| Formula | Case | Functional | Remark | Result |
|---|---|---|---|---|
| trivalent silicon defect bonded to three Si atoms near the interface of HfO2/SiO2 on Si(001) | 0.6 Å into the Si from interface 4, the lower (001) face of Si against SiO2, total charge 0, reaction: Si• + HF → Si-F + H | RPBE | one path at one site in one model; the released atom ends up bonded, not free; the reactants have a lower arrangement; not checked against measurements | energy of the initial state relative to the neutral dangling bond alone and HF in the gas 0.38 eV |
| SiO2 on Si0.75Ge0.25(001) strained to the silicon lattice | Si dangling bond (backed by two Si and one Ge, a centre of the Pb family) near the interface, 0.9 Å into the Si0.75Ge0.25 from interface 1, total charge 0, reaction: Si• + HF → Si-F + H | DFT-r2SCAN | one path at one site in one model; the released atom ends up bonded, not free; not checked against measurements | energy of the initial state relative to the neutral dangling bond alone and HF in the gas -0.36 eV; energy of the transition state relative to the neutral dangling bond alone and HF in the gas 1.08 eV; reaction energy from separated reactants to separated products 0.25 eV |
| SiO2 on Si(110) | Si dangling bond (backed by three Si, a centre of the Pb family) near the interface, 0.9 Å into the Si from interface 1, total charge 0, reaction: Si• + HF → Si-F + H | LC-ωPBE | one path at one site in one model; the released atom ends up bonded, not free; not checked against measurements | energy of the initial state relative to the neutral dangling bond alone and HF in the gas 0.16 eV; energy of the transition state relative to the neutral dangling bond alone and HF in the gas 1.37 eV; energy of the final state relative to the neutral dangling bond alone and HF in the gas 0.08 eV; reaction energy from separated reactants to separated products 0.18 eV |
| Si dangling bond backed by two Si and one Ge near the SiO2/Si0.5Ge0.5(001) interface, with the Si0.5Ge0.5 strained to Si | 0.8 Å into the Si0.5Ge0.5 from interface 2, total charge 0, reaction: Si• + HF → Si-F + H | DFT-HSE06 | one path at one site in one model; the bonds that change differ from those named; the released atom ends up bonded, not free; not checked against measurements | energy of the initial state relative to the neutral dangling bond alone and HF in the gas 0.06 eV; energy of the transition state relative to the neutral dangling bond alone and HF in the gas 1.42 eV; energy of the final state relative to the neutral dangling bond alone and HF in the gas -0.63 eV; reaction energy from separated reactants to separated products 0.44 eV |